Simulation summary

crystal, symmetry, case, functional, remark, axial ⁴⁷Ti hyperfine coupling b (A∥ = a + 2b) [MHz]
tetragonal SrTiO3, I4/mcm, "Mo on Ti's site, charge 0, spin 1, about C4h symmetry, nucleus: Ti with 6 O at 1.93 to 2.00 Å, 3.93 Å from the atom with the most spin, mean of 4 alike", HSE06 hybrid DFT, "hardly checked against measurements for such a metal; some of the distortion may be the host's own; the orbital term is left out, and may be large", 0.25
rock-salt MgO, -, "Ti_Mg–V_Mg complex, charge -1, spin 1/2, about Cs symmetry, nucleus: Ti with 6 O at 1.95 to 2.17 Å, part of the defect and with the most spin", r²SCAN on HSE06 geometries, "transition-metal guests' couplings missed their lab check; the orbital term is left out, and may be large; in a test radical the isotropic part was over 25% off the all-electron value", 16.3
rutile TiO2, -, "V_O center, charge 0, spin 1, about C1 symmetry, nucleus: Ti with 6 O at 1.98 to 2.05 Å, 7.52 Å from the atom with the most spin", PBEsol on HSE06 geometries, "hardly checked against measurements for such a metal; the orbital term is left out, and may be large", 3.38
monoclinic ZrO2, P21/c, "F_O–Ti_Zr complex, charge -1, spin 1, on the O site with 3 Zr at a mean 2.09 Å, about C1 symmetry, nucleus: Ti with 6 O at 2.14 to 2.29 Å and 1 F at 2.20 Å, part of the defect and with the most spin", r²SCAN on HSE06 geometries, "transition-metal guests' couplings missed their lab check; the orbital term is left out, and may be large; in a test radical the isotropic part was over 25% off the all-electron value", -2.32
4H-SiC, -, "Ti_Si–F_i complex, 4H polytype, charge 0, spin 1/2, on the quasi-cubic site of Si, about Cs symmetry, nucleus: Ti with 1 F at 1.87 Å, 4 C at 1.99 to 2.20 Å and 3 Si at 2.53 to 2.58 Å, part of the defect and with the most spin", PBEsol on HSE06 geometries, "transition-metal guests' couplings missed their lab check; this charge is never the stable one; the orbital term is left out, and may be large", 7.38
HfO2, Pca21, "Ti on Hf's site next to a vacancy of O, charge -2, spin 1, on the O site with 4 Hf at a mean 2.18 Å, about C1 symmetry, nucleus: Ti with 6 O at 2.19 to 2.36 Å, part of the defect and with the most spin", DD-PBE0 on HSE06 geometries, "transition-metal guests' couplings missed their lab check; the electron may be partly the host's own; the orbital term is left out, and may be large", -3.09
wurtzite AlN, -, "Ti_Al center, charge -1, spin 1, about C3v symmetry, nucleus: Ti with 4 N at 2.07 to 2.22 Å, part of the defect and with the most spin", DD-PBE0 on HSE06 geometries, "transition-metal guests' couplings missed their lab check; the orbital term is left out, and may be large", -4.37
hafnon (HfSiO4), -, "Al_Si–Ti_Hf complex, charge +1, spin 1, about C1 symmetry, nucleus: Ti with 8 O at 1.94 to 2.35 Å, part of the defect, 4.49 Å from the atom with the most spin", r²SCAN on HSE06 geometries, "transition-metal guests' couplings missed their lab check; the orbital term is left out, and may be large; in a test radical the isotropic part was over 25% off the all-electron value", 0.09